- trigonal ordered WS0.25Se1.75 (P3m1, No. 156): DFT (LDA) effective mass of electrons 0.49 m_0
- Cs2NaLaCl6 (P4/mmm), at 8 GPa: DFT-PBEsol effective mass of electrons 1.01 m_0
- cubic Na3YF6 (Fm-3m, No. 225): AM05 effective mass of electrons 0.60 m_0
- monoclinic Sc3AlO6 (Cm, No. 8): DFT-PBEsol effective mass of electrons 1.54 m_0
- monoclinic BiSbTe3 (C2, No. 5): DFT-PBE (remark: doubtful) effective mass of electrons 0.15 m_0
- rhombohedral In2GaAlS6 (R3, No. 146): DFT-PBEsol effective mass of electrons 0.11 m_0
- orthorhombic SnO2 (C2221, No. 20): DFT-r2SCAN effective mass of electrons 0.46 m_0; vs expt.: SnO2 (P42/mnm): electron mass 0.3 m_e (density-of-states)
- monoclinic Al8Te2Se3S3 (Cm, No. 8): r²SCAN+D3(BJ) effective mass of electrons 0.48 m_0